Simulation summary

amorphous Al2O3 with a surface OH density of 7.2 nm⁻², surface Al atom (bonded to 5 O, and to O of the adsorbate; 1.9 Å below the adsorbate-free surface's top heavy atom) beside intact adsorbed acetic acid, areal coverage of 0.90 per square nanometer by HSE06 ΔSCF on r²SCAN+rVV10 geometries (remark: one small patch, and a learned potential made the glass; the surface is metastable, as it has a lower form; its calibration, in a metal, may not carry over) => Al 2p3/2 XPS binding energy referred to the vacuum level of the surface before adsorption and calibrated to a single measured peak 79.87 eV